Computed values

[optB88-vdW] COTe [R3m], at 1 GPa: V/N = 24 Å³ per atom
[GGA-PBEsol] TaPd3Rh5 [Imm2]: V/N = 14 Å³ per atom
[MACE-MPA-0 (machine-learned potential)] Mg2ZnO3 [I4/mmm]: V/N = 10 Å³ per atom
[GGA-PBEsol] Ti2TaW6 [C2/m]: V/N = 16 Å³ per atom
[GGA-PBEsol] Pb4SSe2Te [P2/m], at 1.5 GPa: V/N = 28 Å³ per atom
[PET-OMat-S+D3(BJ) (machine-learned potential)] monoclinic Zn₂Cd₅STe₆ [Cm, no. 8]: V/N = 31 Å³ per atom
[optPBE-vdW] hexagonal BeRbP [P6₃/mmc, no. 194]: V/N = 23 Å³ per atom
[HISS] orthorhombic AlW₅Ta₆ [Immm, no. 71]: V/N = 17 Å³ per atom
[r²SCAN] Bi2CN2O2 [P63/mmc]: V/N = 16 Å³ per atom
[MACE-MPA-0 (machine-learned potential)] pyrite-type PtO₂, biaxial ε∥ = +2.4%, (111) plane: V/N = 11 Å³ per atom
[r²SCAN] tetragonal WRb₄O₅ [I4, no. 79]: V/N = 20 Å³ per atom
[r2SCAN+rVV10] orthorhombic CoMoTaTi [Imm2, no. 44]: V/N = 15 Å³ per atom
[r²SCAN] rhombohedral Hg₂Cd₅S₇ [R3m, no. 160]: V/N = 26 Å³ per atom
[GGA-PBEsol] monoclinic In₈Al₂P₈BiSb [Pm, no. 6], biaxial ε∥ = -2%, (010) plane: V/N = 26 Å³ per atom
[GGA-PBEsol] tetragonal IrNb₄Ti₅ [P4/mmm, no. 123]: V/N = 16 Å³ per atom
[rVV10] monoclinic C₄Br₂F₆Te [C2/c, no. 15], P = 6 GPa: V/N = 14 Å³ per atom